DFT results

* monoclinic GeAs (No. 12), 2D form, 1 layer thick: rev-vdW-DF2 CBM effective mass 0.16 m_0
* MgP2SnS6 (No. 5), 2D form, 1 layer thick: rev-vdW-DF2 CBM effective mass 0.71 m_0
* MgCd2Se2S (No. 4): DFT-LDA CBM effective mass 0.13 m_0
* ordered AlAs0.25Sb0.75 (No. 160): SCAN CBM effective mass 0.13 m_0
* TiSn2S6 (No. 12), 2D form, 1 layer thick: PBE+D3(BJ) CBM effective mass 0.77 m_0
* Sn3S2Se4 (No. 146), 2D form, 1 layer thick: DFT-LDA CBM effective mass 0.32 m_0
* GaBP2 (No. 156): DFT (PBEsol) (remark: doubtful: the gap is so narrow that the bands may be inverted) CBM effective mass 0.32 m_0
* 3R-MoS2, 2D form, thickness of 4 layers: PBE+D2 CBM effective mass 0.74 m_0
* ordered In0.5Al0.5S0.5Te0.5 (No. 5): DFT (PBE) CBM effective mass 0.45 m_0
* ordered BaI1.75Cl0.25 (No. 6): DFT (PBEsol) CBM effective mass 0.56 m_0
* ordered In0.4Ga0.2Al0.4P (No. 8): PBE+D3(BJ) CBM effective mass 0.15 m_0
* Lu4SO5 (No. 5): r2SCAN meta-GGA CBM effective mass 0.39 m_0
* Sc3InO6 (Pc): DFT (PBE) CBM effective mass 0.58 m_0
* ZnSiCS (No. 160): DFT (PBEsol) CBM effective mass 0.32 m_0
* LaBiAl2O6 (No. 123): r2SCAN meta-GGA (remark: doubtful) CBM effective mass 0.73 m_0
* brucite-type H2NiO2, 2D form, 1 layer thick: rev-vdW-DF2 CBM effective mass 0.72 m_0
* ordered Al0.6In0.4As0.6Sb0.4 (No. 8): PBEsol+D3(BJ) CBM effective mass 0.07 m_0
* SnSiO4 (I41md): DFT (PBEsol) CBM effective mass 0.28 m_0
* BiSbTe3 (R3m), sheet, 2 layers: DFT-LDA CBM effective mass 0.08 m_0
* Al3NP2 (No. 6): TPSS CBM effective mass 0.68 m_0
* AlI3O9 (No. 173): r2SCAN meta-GGA CBM effective mass 0.83 m_0
* Ge2BiSbS5 (No. 8): mBJ CBM effective mass 0.30 m_0
* Mg2CdZn3O6 (No. 146): PW91 CBM effective mass 0.22 m_0
* Sn2S3Se (Cm), sheet, 1 layer: r²SCAN+rVV10 CBM effective mass 0.35 m_0
* Cd2HgF6 (No. 71): PBE+D3 CBM effective mass 0.36 m_0
* 2H-WSSe (No. 186), 2D form, thickness of 3 layers: rev-vdW-DF2 CBM effective mass 0.61 m_0
* CdI2-type PtO2, 2D form, thickness of 2 layers: rev-vdW-DF2 CBM effective mass 1.10 m_0
* Y4Hf3SnO14 (No. 166): TPSS CBM effective mass 0.63 m_0
* ordered CdIn0.5Ga1.5O4 (No. 166): DFT (PBE) CBM effective mass 0.17 m_0
* ordered LiGa0.5Al0.5O2 (No. 12): DFT (PBEsol) CBM effective mass 0.47 m_0
* ZrSn2S6 (No. 12), 2D form, 1 layer thick: GLLB-SC CBM effective mass 0.74 m_0
* Pb3HfZrTiO9 (No. 156): PBE+U CBM effective mass 0.33 m_0